At the HSE06 ΔSCF on r²SCAN geometries level, an O atom (neighbours Ga at 1.84 Å (which has 4 O), Ga at 1.86 Å (4 O), In at 2.18 Å (5 O)) in a-InGaZnO₄ model prepared by cooling at 3 K/ps (melt-quench model no. 3, without defects) (remark: not checked against measurements; a learned potential made the glass) shows a core-electron binding energy shift ΔCEBE of O 1s from the O mean in the defect-free film of 0.44 eV.